Calculated properties

When a 2-atom zinc cluster supported on bare β-Si₃N₄(0001) (most favorable adsorption geometry found, cluster unreacted with the surface) is calculated with DFT-PBEsol (remark: the same calculation in r2SCAN+rVV10 missed its lab check; the surface is metastable, as it has a lower form; the flat form isn't level), the energy per metal atom referenced to the bulk phase of the metal is -0.02 eV and the cohesive energy per atom of the adsorbed cluster, including its bonding to the surface, vs. free atoms (positive = bound) is 1.60 eV.
When Co_5 on clean IrO₂(110) (most favorable adsorption geometry found, cluster unreacted with the surface) is calculated with RPBE (remark: the same calculation in r2SCAN+rVV10 missed its lab check; the thin slab distorts), the energy per metal atom referenced to the bulk phase of the metal is 0.70 eV and the cohesive energy per atom of the adsorbed cluster, including its bonding to the surface, vs. free atoms (positive = bound) is 3.65 eV.